Simulation summary

Ba₂AuCu, film, in (11-20) orientation,, approx. thickness 9 Å, Li instead of the outermost Au by GGA-PBEsol → calculated electronic band gap 0.0 eV
RhPt₃Pd₃ in R-3, No. 148 by HSE → calculated electronic band gap 0.0 eV
(101) Ti₅Te₄ surface in I4/m, No. 87, 13.8 Å thick film by GGA-PBEsol → calculated electronic band gap 0.0 eV
HfBi₂ in P4/nmm, No. 129 by GGA-PBEsol → calculated electronic band gap 0.0 eV
Co₃PdNi in Cmcm, No. 63 by LDA (VWN) → calculated electronic band gap 0.0 eV
Pt5Sn in Cmmm, (010) surface, 11.9 Å film by HSE → calculated electronic band gap 0.0 eV
dilanthanum tritelluride (La₂Te₃) in Fddd, No. 70 by HSE → calculated electronic band gap 1.7 eV; vs experiment: La2Te3 (I-43d): band gap = 1.4 eV
lithium fluorosulfate (LiSO₃F) in C2/m, No. 12, two-dimensional crystal, 1 ML by HSE → calculated electronic band gap 8.1 eV
SrSiAs₂ in I-42d, No. 122 by HSE → calculated electronic band gap 1.5 eV
TiCo₂Al₂ in R3m, No. 160 by HSE → calculated electronic band gap 0.0 eV
(001) ZrCuGe surface in P4/nmm, No. 129, 13.3 Å thick film by HSE → calculated electronic band gap 0.0 eV
IrCu, (100) film, about 11 Å thick ({111} on the underlying cubic axes), with Ag for the outermost Cu by TASK → calculated electronic band gap 0.0 eV
KGeNO in Pca2₁, No. 29 by HISS+SOC → calculated electronic band gap 5.4 eV
BaAu₃Tl₃ in Pmmn, No. 59 by GGA-PBEsol → calculated electronic band gap 0.0 eV
LaCe₂Sn₃Bi₆ in C2/m, No. 12 by HSE → calculated electronic band gap 0.0 eV
γ-H₄NBr by r²SCAN → calculated electronic band gap 4.9 eV